{"formula": "a-InGaZnO (In:Ga:Zn = 1:1:4)", "case": "O atom (bonded to 1 In, 1 Ga and 2 Zn at 1.86 to 2.25 Å), defect-free, quenched sample 5", "xc": "HSE06 on r²SCAN geometries", "remark": "such values missed their lab check; a learned potential made the glass; the sign means little, as η is near 1", "¹⁷O quadrupole coupling constant (C_Q) [MHz]": 1.65}
{"formula": "amorphous GaZnO_x (Ga/Zn = 1/5)", "case": "O atom (bonded to 4 Zn; 3.72 Å from the defect) at an O vacancy (charge +2; the missing O was bonded to 4 Zn; nearest metals Zn at 2.1 Å, Zn at 2.4 Å, Zn at 2.5 Å, Zn at 2.5 Å and Zn at 3.0 Å)", "xc": "HSE06 on r²SCAN geometries", "remark": "such values missed their lab check; a learned potential made the glass", "¹⁷O quadrupole coupling constant (C_Q) [MHz]": -1.66}